Computed values

Ge-Si bond breaking by F⁻(aq) in SiGe modeled as a Ge(OH)3-SiH3 cluster, associative pathway, 3 additional explicit waters, etchant concentration 1 mol/L / LC-ωPBE-D3(BJ)/SMD//B3LYP-D4 (remark: this method missed its lab check) / Gibbs free energy of association of the separated reactants into the reactant complex at 25 °C: 27.1 kJ mol⁻¹ / Gibbs energy of activation Δ‡G for TS1 measured from the isolated reactants (formation of the Ge-F bond, 25 °C): 44.3 kJ mol⁻¹ / free-energy difference at 25 °C (first intermediate, an adduct, minus separated reactants): 40.2 kJ mol⁻¹ / Gibbs free energy of TS2 (Ge–Si bond cleavage) relative to the separated reactants at 25 °C: 160.1 kJ mol⁻¹ / free energy of intermediate 2, with the bond cleaved and a new group on the centre, relative to the isolated reactants at 25 °C: 148.6 kJ mol⁻¹ / free energy of the third activated complex (H transfer) relative to the sum of the individual reactant free energies at 25 °C: 150.4 kJ mol⁻¹
Cu [Fm-3m], in tension along [100], other stresses relaxed / GGA-PBEsol / σ_true (tension, ε = 1%): 0.91 GPa / σ_true (tension, ε = 2.5%): 2.41 GPa / σ_true (tension, ε = 5%): 5.16 GPa / σ_true (tension, ε = 7.5%): 8.06 GPa
reaction MoO2(OH)(g) + e⁻ → MoO2(g) + OH⁻(g) / CCSD(T)//ωB97X-D3(BJ) (remark: not checked against measurements; some of this molecule's thresholds have a large triples correction) / 0 K thermochemical threshold energy: 3.16 eV
gaseous CF3Br, name: bromotrifluoromethane / PBE0-D3(BJ)//ωB97X-D3(BJ) / IP_vert: 11.69 eV
gaseous Hf(OSiH2OSiH2OSiH2Cl)Cp2Cl / ωB97X-D3(BJ) / net dipole moment: 4.09 D
a-SiO2 slab with 4.1 surface OH per nm², reaction O-H* + IiPr → O* and (IiPr·H)* (IiPr = 1,3-diisopropylimidazol-2-ylidene), surface cell area 1.45 nm², p = 10 Pa / transition-state theory on ωB97M-V//r2SCAN+rVV10 (remark: r2SCAN+rVV10 missed its lab check on sticking probabilities; no saddle was found; one patch of a glass that a learned potential made; the reference surface relaxed to a lower form; the slab has a lower form) / lg(r_f / s⁻¹) per site, reverse reaction excluded, T = 250 °C: 4.3
amorphous InGaZnO4 (cooled at 3 K/ps), metal atom (of those within 4 Å) whose 1s level changes most at interstitial H (charge +1) / r2SCAN meta-GGA (remark: such values missed their lab check; a learned potential made the glass; some sites include a lasting rearrangement of the glass) / mean abs(C_Q) of ⁷¹Ga for 5 sites with Ga as that atom: 15.6 MHz / minimum absolute ⁷¹Ga quadrupolar coupling constant C_Q among 5 sites where that atom is Ga: 3.2 MHz / greatest absolute value of e²qQ/h (C_Q) for ⁷¹Ga among 5 such sites occupied by gallium: 33.1 MHz / 1σ variability of the ⁷¹Ga QCC magnitude (C_Q) among 5 Ga sites: 11.3 MHz
gas-phase reaction Mg(iBu)Cl → MgCl + iBu / ωB97M(2)//PBE0-D3(BJ) (remark: not checked against measurements) / enthalpy of bond dissociation at 298 K: 245.6 kJ mol⁻¹
gaseous Mo(EtCp)⁻, septet, anion of: (ethylcyclopentadienyl)molybdenum / PBE0-D3(BJ)//ωB97X-D3(BJ) / electronic energy of the triplet relative to the septet: 0.67 eV
atomic F adsorbed on Al-terminated RuAl(100) precovered with 16.7 F per nm², supercell area of 1.07 nm² / RPBE//rev-vdW-DF2 (remark: the same calculation in rev-vdW-DF2 missed its lab check on clean surfaces; the surface itself rearranges; the search may have missed a lower arrangement of the layer) / adsorption energy (negative values indicate binding): -3.74 eV / change in E_ads with respect to the pristine surface (positive = less strongly bound): 1.82 eV
Al(NMe2)3 adsorbed on amorphous HfO2 with 6.7 OH per nm², coverage 0.84 per nm², reacted: AlC6H19N3 (with H from the surface, on Hf and O) / rev-vdW-DF2//r2SCAN+rVV10 (remark: not checked against measurements; one small patch, and a learned potential made the glass; counts from the monomer, though the vapour can be largely dimers; other products may be lower) / adsorption energy with surface reaction, referenced to the gas-phase molecule (exothermic negative): -2.68 eV
β-trisilicon tetranitride, v_Si-O_i, charge -3, spin 1/2, about Cs symmetry, nucleus: Si with 4 N at 1.73 to 1.75 Å, 2.86 Å from the atom with the most spin / DD-PBE0 on HSE06 geometries / ∫(ρ↑ − ρ↓) dV over the atom's Voronoi cell: 0.001 electrons
gas-phase reaction In(OiPr)3 + H2O → In(OH)(OiPr)2 + iPrOH / transition-state theory on ωB97M-V//PBE0-D3(BJ) (remark: not checked against measurements; the saddle lies below the separated products; the reactants first form a complex; the barrier from the reactants' complex may be much higher; at the collision or kT/h limit) / log10 of the pseudo-first-order rate constant in s⁻¹ at 100 Pa of co-reactant and 300 °C: 6.9
a shorted capacitor of polar (Pca21) ZrO2 (001) between Re(0001) electrodes, 8 cation planes thick, hcp Re strained to fit the film, abrupt single-domain model, polarization counted from cubic fluorite / LDA on r2SCAN+rVV10 geometries (remark: not checked against measurements; the electrode is strained by up to 6.0%) / out-of-plane electric field in the film (negative when opposite to the polarization): 2.8 MV/cm
reactant complex of the gas-phase ligand exchange Al(CH3CH(CH3)O)(CH3)2 + BH3 → AlH(CH3CH(CH3)O)(CH3) + BH2CH3, spin multiplicity 1 / PBE0-D3(BJ)//ωB97X-D3(BJ) (remark: not checked against measurements) / relative enthalpy at 298 K (vs. separated reactants): -165.1 kJ mol⁻¹
C15 LaRh2 [Fd-3m], crystal structure from r2SCAN / PBEsol + Boltzmann transport with a constant relaxation time (remark: the same calculation in r2SCAN missed its lab check on Hall coefficients for a constant mean free path) / ordinary R_H at 295 K (low-field limit, negative if electron-like): 2.31 ×10⁻¹⁰ m³/C